DFT results

a free-standing (-111) film of 5 cation layers cut from monoclinic (P21/c) HfO2, with 1 NH3 taken up on each face per 44 Å² cell by r²SCAN+rVV10 (remark: not checked against measurements; sensitive to the arrangement of H; the k-mesh can miss a band edge) → mean ionization potential (IP) of the top and bottom surfaces 5.46 eV, E_vac − E_CBM averaged over both faces 1.02 eV, calculated band gap Eg (counting any surface states) 4.45 eV
a free-standing (010) film of 8 cation layers cut from polar orthorhombic (Pca21) Hf0.5Zr0.5O2, polar axis c, Hf and Zr in alternate planes, in-plane lattice relaxed, with areas as cut, bare by r²SCAN+rVV10 (remark: not checked against measurements; the k-mesh can miss a band edge) → mean ionization potential (IP) of the top and bottom surfaces 7.44 eV, E_vac − E_CBM averaged over both faces 3.26 eV, calculated band gap Eg (counting any surface states) 4.17 eV
m-ZrO₂ (001) slab in vacuum (P21/c, 2 cation layers), bare surfaces by r²SCAN+rVV10 (remark: not checked against measurements; it may have no barrier to the lower form; only metastable; the k-mesh can miss a band edge) → mean ionization potential (IP) of the top and bottom surfaces 7.13 eV, E_vac − E_CBM averaged over both faces 3.31 eV, calculated band gap Eg (counting any surface states) 3.82 eV